DFT results

| crystal | symmetry | case | theory | remark | formation energy [eV per atom] | measured |
|---|---|---|---|---|---|---|
| Bi<sub>3</sub>SbS<sub>3</sub>Te<sub>3</sub> | Pm, no. 6 | - | r2SCAN+D3(BJ)-ATM | - | -0.33 | - |
| LuNbSe<sub>4</sub> | C2/c, no. 15 | - | SevenNet-l3i5 (machine-learned potential) | - | -1.04 | - |
| NaAg<sub>2</sub>InCl<sub>6</sub> | R3, no. 146 | - | N12 | doubtful: it includes the strain energy of another functional's geometry | -0.94 | - |
| AuGeSb | P2<sub>1</sub>3, no. 198 | - | optB88-vdW | doubtful: it includes the strain energy of another functional's geometry | 0.10 | - |
| Ag<sub>2</sub>Pd<sub>3</sub>Zn | P4/mmm, no. 123 | - | HSE06 | - | -0.36 | - |
| Ga<sub>3</sub>BN<sub>4</sub> | P-43m, no. 215 | - | RPA@r2SCAN | - | -0.59 | - |
| Y4Sb2S3 | P-3m1 | - | HSE06+D3(BJ) | - | -1.88 | - |
| CaHfF6 | Fm-3m | - | PBEsol | doubtful: two programs disagree under PBEsol | -3.92 | - |
| ScCuSi | P-62m, no. 189 | - | LDA | doubtful: it includes the strain energy of another functional's geometry | -0.72 | - |
| Cd3Hg3Se5Te | P3m1 | - | LDA | - | -0.34 | - |
| Mg<sub>3</sub>HfPd<sub>4</sub> | P4/mmm, no. 123 | - | r2SCAN | - | -0.71 | - |
| Nb<sub>2</sub>Mo<sub>2</sub>VCr<sub>3</sub>C<sub>4</sub> | I4mm, no. 107 | - | SevenNet-0 (machine-learned potential) | - | -0.23 | - |
| Ni<sub>2</sub>B | P6<sub>3</sub>/mmc, no. 194 | - | SCAN | - | -0.08 | Ni2B (tetragonal, I4/mcm): formation enthalpy -63.8 kJ/mol (298 K) |
| B2 RuSi | - | - | r2SCAN-L | - | -0.50 | RuSi (phase not stated): formation enthalpy -67 kJ/mol (298 K) |
| RbBeAs | P-6m2, no. 187 | - | r2SCAN | - | -0.49 | - |
| PdNi<sub>3</sub>Ge<sub>2</sub> | P4mm, no. 99 | - | mBEEF | doubtful: it includes the strain energy of another functional's geometry | -0.41 | - |
| TaIrPtAl | R3m | - | r2SCAN | doubtful: it relaxed to a cell whose proportions differ from the given one's by over 8% | -0.67 | - |
| Mg4Sc4CoNi | Cmmm | - | HSE06 | - | -0.28 | - |
| InAl<sub>3</sub>As<sub>2</sub>SbP | Pm, no. 6 | - | PET-MAD-S 1.6 (machine-learned potential) | - | -0.44 | - |
| MgZrNi2 | Amm2 | - | vdW-DF-cx | - | -0.27 | - |
| Zr<sub>2</sub>MoAg | P4/mmm, no. 123 | - | LDA | - | -0.13 | - |
| In<sub>4</sub>BiSb<sub>2</sub>Se | I-42m, no. 121 | - | rev-vdW-DF2 | doubtful: it includes the strain energy of another functional's geometry | -0.07 | - |
| HfIn<sub>3</sub>N<sub>4</sub> | Pm-3m, no. 221 | - | RPA@r2SCAN | - | -0.19 | - |
| NbW3MoC5 | P3m1 | - | PET-OMat-S (machine-learned potential) | - | -0.20 | - |
| CTiV | P3m1, no. 156 | superlattice, 1/1 stacking | PET-MAD-S 1.6 (machine-learned potential) | - | -0.69 | - |
| Hg3ZnTe4 | R3m | - | r2SCAN | - | -0.27 | - |
| KBiNb<sub>2</sub>O<sub>6</sub> | P4mm, no. 99 | - | PBEsol | - | -2.18 | - |
| NbWB<sub>2</sub> | Pmc2<sub>1</sub>, no. 26 | - | PBEsol | - | -0.65 | - |
| Hg<sub>5</sub>S<sub>2</sub>SeTe<sub>2</sub> | R3m, no. 160 | - | r2SCAN | - | -0.19 | - |
| Ag<sub>2</sub>PbS<sub>3</sub> | Cmc2<sub>1</sub>, no. 36 | - | PBEsol | - | -0.09 | - |
| KSrSb | P4/nmm | - | PET-OMat-S (machine-learned potential) | - | -0.75 | - |
| Cs<sub>3</sub>RbTe<sub>4</sub> | Pm, no. 6 | - | PET-OMAD-S (machine-learned potential) | - | -0.85 | - |